DFT results

Crystal	Space group	Functional	Result	lab value
tetragonal AlCuSe4Sn	No. 82	r²SCAN+rVV10	formation energy -0.60 eV/atom	-
rhombohedral AgAl2Zn2	No. 166	r2SCAN	calculated density 6.24 g/cm3; energy relative to competing phases 27 meV per atom; cohesive energy 2.60 eV/atom; density of states at the Fermi energy 0.22 per eV per atom	-
cubic BaH6NaRh	No. 216	r2SCAN	magnetic moment 0.00 μB per atom	-
monoclinic O3V2	-	r²SCAN+U	formation energy -2.52 eV/atom	O3V2 (R-3c): formation enthalpy -299.4 kcal/mol (298 K)